Formula & System & Method & Remark & C_Q (e²qQ/h) of ¹⁷O [MHz] \\
\hline
amorphous InGaZnO4 (a-InGaZnO4) & O atom (bonded to 3 In and 1 Ga; 2.89 Å from the defect) at interstitial H (charge -1; as a hydroxyl; nearest metals Zn at 2.5 Å, Ga at 2.6 Å, Ga at 2.6 Å, Zn at 2.7 Å and In at 3.0 Å) & LAK on r2SCAN geometries & such values missed their lab check; a learned potential made the glass; it may ionize in a larger cell; metals trap two of the electrons, and in HSE06 such forms are almost never as stable as charge +1; includes a lasting rearrangement of the glass & -2.17 \\